compound  symmetry  case  theory  remark  result  experimental value
Sc2AgGa2  P4/mbm  -  r²SCAN+D3(BJ)-ATM  -  V/N 18.6 A^3/atom  -
cubic TiAl<sub>3</sub>  -  Nb substituting for Ti (Nb<sub>Ti</sub>), site fraction 1/8  DFT-PBEsol  -  near-Fermi-level density of states (DOS, window half-width ≈ 0.4 eV) 0.562 states/eV per atom  -
trigonal MnNi<sub>3</sub>Ga<sub>2</sub>  P-3m1  (10-10) face, 10.5 Å thick  DFT (LDA)  -  calculated band-gap energy 0.00 eV  -
Ti4InGeC2  P-6m2  (11-20) surface, 7.7 Å film  DFT-PBEsol  -  WF 3.49 eV  -
cubic Mo<sub>3</sub>Ir  Pm-3n  Cd substituting for Mo (Cd<sub>Mo</sub>), site fraction 1/24  optB88-vdW  doubtful: it includes the strain energy of another functional's geometry  substitution energy E<sub>sub</sub> 1.38 eV  -
trigonal La<sub>9</sub>In<sub>3</sub>N<sub>2</sub>  P-3m1  C substituting for N (C<sub>N</sub>), site fraction 1/4  SevenNet-0 (machine-learned potential)  -  substitution energy E<sub>sub</sub> 2.65 eV  -
monoclinic Sr<sub>4</sub>Zn<sub>2</sub>SbP<sub>3</sub>  Cm  -  AM05  doubtful: it includes the strain energy of another functional's geometry  alloy formation enthalpy from the Ibam parent compounds Sr<sub>2</sub>ZnSb<sub>2</sub> and Sr<sub>2</sub>ZnP<sub>2</sub> 24.62 meV per atom  -
CoIn6  P4/mmm  neutral In vacancy (site 3 of 3), 28-atom cell  DFT-HSE06  -  near-Fermi-level density of states (DOS, window half-width ≈ 0.4 eV) 0.441 states/eV per atom  -
tetragonal Cu<sub>2</sub>MnGeS<sub>4</sub>  I-42m  Cd substituting for Cu (Cd<sub>Cu</sub>), site fraction 1/8  r²SCAN+rVV10  -  calculated maximum gap around the Fermi energy 0.366 eV; calculated electronic gap between occupied and empty levels 0.000 eV  undoped Cu2MnGeS4 (Pmn21): band gap = 1.9 eV
trigonal AuSnAs  P3m1  Al substituting for Sn (Al<sub>Sn</sub>), site fraction 1/9  BEEF-vdW  doubtful: it includes the strain energy of another functional's geometry  substitution energy E<sub>sub</sub> -0.25 eV  -
orthorhombic BaMg<sub>2</sub>O<sub>3</sub>  Immm  (100) face, 5.3 Å thick  DFT (LDA)  doubtful: it includes the strain energy of another functional's geometry  surface formation energy 1.56 J/m^2  -
trigonal Sr<sub>2</sub>CN<sub>2</sub>F<sub>2</sub>  P-3m1  (11-20) face, 10.0 Å thick  DFT (LDA)  -  electron affinity χ 1.36 eV  -
rhombohedral HgMnO<sub>3</sub>  R-3  neutral Mn-on-Hg antisite defect (Mn<sub>Hg</sub>), supercell size: 30 atoms  DFT-PBEsol  -  net μ<sub>spin</sub> per cell 5 Bohr magnetons; largest single-site spin moment (m<sub>max</sub>) 3.935 Bohr magnetons  -
Rb2CdNiF6  Fm-3m  neutral Rb vacancy, 30-atom cell  DFT-HSE06  not the ground state; doubtful: the run may have ended in a false, metastable or unconverged electronic or spin state  calculated maximum gap around the Fermi energy 4.494 eV; calculated electronic gap between occupied and empty levels 0.000 eV; net μ<sub>spin</sub> per cell 4.995 Bohr magnetons; largest single-site spin moment (m<sub>max</sub>) 1.662 Bohr magnetons  -
ZrCo4Ge6  I-42m  -  PET-OMat-S (machine-learned potential)  -  enthalpy of formation -0.30 eV/atom  -
tetragonal V<sub>3</sub>W<sub>5</sub>  P4/mmm  (110) face, 4.4 Å thick  HISS  -  WF 4.86 eV  -
tetragonal ZrPd<sub>3</sub>Hg<sub>4</sub>  I4/mmm  -  DFT-r2SCAN  -  near-Fermi-level density of states (DOS, window half-width ≈ 0.4 eV) 0.772 states/eV per atom; shear modulus (VRH average) 21.89 GPa; E<sub>VRH</sub> 61.73 GPa; ν<sub>VRH</sub> 0.410; isotropic aggregate V<sub>P</sub> 3.280 km/s; transverse elastic wave velocity in the polycrystal 1.283 km/s  -
Hf2Zn2Ga  Cmmm  (110) surface, 4.0 Å film  DFT-HSE06  -  near-Fermi-level density of states (DOS, window half-width ≈ 0.2 eV) 0.372 states/eV per atom  -
orthorhombic BiF<sub>3</sub>  -  (100) face, 13.0 Å thick  DFT-r2SCAN  -  calculated direct gap E<sub>g</sub>,dir 4.903 eV  -
rhombohedral Mg<sub>4</sub>PtSi<sub>2</sub>  R-3m  (11-20) face, 6.6 Å thick  DFT-HSE06  -  WF 3.97 eV  -
Th2NAsO  P2/m  -  DFT-PBEsol  -  electron effective mass m* 0.58 m_0  -
BeZn2S3  Imm2  -  DFT-PBEsol  without LO-TO splitting  highest Γ-point phonon frequency 545 cm⁻¹  -
tetragonal Ti<sub>2</sub>Pt<sub>2</sub>GaSb  I-42d  -  LAK  doubtful: it includes the strain energy of another functional's geometry  enthalpy of formation -0.94 eV/atom  -
rhombohedral La<sub>8</sub>As<sub>3</sub>P<sub>3</sub>N  R-3m  -  HSE03  -  near-Fermi-level density of states (DOS, window half-width ≈ 0.4 eV) 0.507 states/eV per atom  -
cubic HfCrFeAl  F-43m  (110) face, 8.6 Å thick  DFT-r2SCAN  doubtful  surface formation energy 2.26 J/m^2  -
hexagonal Ru<sub>5</sub>Pt  P-62m  -  DFT-PBEsol  -  near-Fermi-level density of states (DOS, window half-width ≈ 0.4 eV) 0.919 states/eV per atom  -
trigonal Al<sub>4</sub>N<sub>2</sub>PAs  P3m1  (11-20) face, 3.5 Å thick  DFT-r2SCAN  -  calculated direct gap E<sub>g</sub>,dir 3.006 eV  -
Sr3PdGa3  P-1  -  DFT-r2SCAN  -  unit cell dimension a 4.438 angstrom; b-axis length 6.313 angstrom; lattice constant c 14.89 angstrom  -
orthorhombic RbAgZnS<sub>2</sub>  Cmme  -  HLE16  doubtful  directionally averaged hole effective mass (harmonic mean) 1.150 m_0  -
orthorhombic RbHg<sub>2</sub>InTe<sub>4</sub>  I222  -  DFT-HSE06  -  enthalpy of formation -0.54 eV/atom  -
rock-salt InSe  Fm-3m  Ca substituting for In, 1 in 16  r²SCAN+SOC  -  near-Fermi-level density of states (DOS, window half-width ≈ 0.4 eV) 0.402 states/eV per atom  -
orthorhombic Sr<sub>3</sub>Al<sub>2</sub>Ge<sub>2</sub>  Immm  (010) face, 9.6 Å thick  DFT-PBEsol  -  WF 3.23 eV  -